## Au7InGe2 (I4/mmm), Ni substitutional on Au (4-fold site), 14.3% Ni
DFT (r2SCAN) results
remark: doubtful
c lattice constant: 19.56 Å

## AlGa3As3Sb (R3m), Se substitutional on As (site 2 of 3), 1 in 12
DFT (r2SCAN) results
remark: doubtful: two programs disagree under PBEsol
c lattice constant: 40.11 Å

## MoNbN2 (P63/mmc), F substitutional on N, 25% F
DFT (r2SCAN) results
remark: doubtful
c lattice constant: 13.66 Å

## CuPN2 (I-42d), F substituting for N, 1 in 16
DFT (r2SCAN) results
c lattice constant: 7.819 Å
average bond length at the dopant site (2 nearest neighbors): 1.917 Å
volumetric strain based on volume per atom: 3.064 %

## TaSnO3 (C2), As substitutional on O (site 3 of 3), 16.7% As
DFT (r2SCAN) results
remark: doubtful
c lattice constant: 7.130 Å

## PbPdYb (P-62m)
DFT (r2SCAN) results
c lattice constant: 3.779 Å

## TiSn2O4 (P42/mbc), Na substitutional on Sn, 1 in 8
DFT (r2SCAN) results
c lattice constant: 5.962 Å
average bond length at the dopant site (3 nearest neighbors): 2.256 Å
volumetric strain based on volume per atom: -2.889 %

## 2H-NbSe2
r2SCAN+D3(BJ) results
remark: doubtful: a label or description may not fit the structure that was computed
c lattice constant: 12.91 Å
measured: a = 3.445, c = 12.544 Å (2Ha-NbS2 type, 298 K)

## V3TaO10 (P-4m2)
r2SCAN+D3(BJ) results
remark: doubtful
c lattice constant: 4.172 Å

## InZn2Mg5 (Fmmm), Au substitutional on In, 1 in 4
DFT (r2SCAN) results
c lattice constant: 12.98 Å
average bond length at the dopant site (10 nearest neighbors): 2.914 Å
volumetric strain based on volume per atom: -1.712 %

## GeAs2 (C2/m)
DFT-PBEsol results
c lattice constant: 2.682 Å
crystallographic density Dx: 6.402 g/cm^3
average distance from each atom to its closest neighbor: 2.660 Å
Ge–neighbour distance averaged over the 6 closest atoms: 2.662 Å
As–neighbour distance averaged over the 6 closest atoms: 2.689 Å

## cinnabar-type HgO, Ge substitutional on Hg, 1 in 12
r2SCAN+rVV10 results
c lattice constant: 8.560 Å
average bond length at the dopant site (2 nearest neighbors): 1.772 Å
volumetric strain based on volume per atom: -3.174 %